First-principles data

Calculations on MoGe2 in Pnma with LDA (remark: doubtful: it includes the strain energy of another functional's geometry) yield a formation enthalpy of -0.25 eV atom⁻¹. With rev-vdW-DF2, we obtain for MnOF in Pnma a formation enthalpy of -2.05 eV atom⁻¹. With optB88-vdW, we obtain for Au5CuSn6 in P-3m1 (remark: doubtful: it includes the strain energy of another functional's geometry) a formation enthalpy of -0.07 eV atom⁻¹. Calculations on Ga2NAs in P3m1 with PBE yield a formation enthalpy of -0.05 eV atom⁻¹. With MACE-MPA-0+D3(BJ) (machine-learned potential), we obtain for InS in P63/mmc a formation enthalpy of -0.62 eV atom⁻¹. Measurements on InS (Pnnm) find a formation enthalpy of -138.1 kJ/mol (298.15 K). Calculations on RuMoIr2Si8 in P2/m with PW91 (remark: doubtful: it includes the strain energy of another functional's geometry) yield a formation enthalpy of -0.20 eV atom⁻¹. Calculations on Co5Cu in P-62m with MACE-MPA-0 (machine-learned potential) yield a formation enthalpy of 0.07 eV atom⁻¹. Calculations on NaLaZr2O6 in Imm2 with MACE-MPA-0 (machine-learned potential) yield a formation enthalpy of -3.29 eV atom⁻¹. With PBE, we obtain for CrB-type ScSi in Cmcm (remark: doubtful: it includes the strain energy of another functional's geometry) a formation enthalpy of -0.84 eV atom⁻¹. Calculations on a nanosheet of BiVC2 in P3m1 (1L) with vdW-DF-C09 yield a formation enthalpy of 0.88 eV atom⁻¹. Calculations on Co2Cu in P2/m with PBE yield a formation enthalpy of 0.13 eV atom⁻¹. Calculations on Zn4TeSe3 in P-43m with PBEsol+D3(BJ) (remark: doubtful: it includes the strain energy of another functional's geometry) yield a formation enthalpy of -0.48 eV atom⁻¹.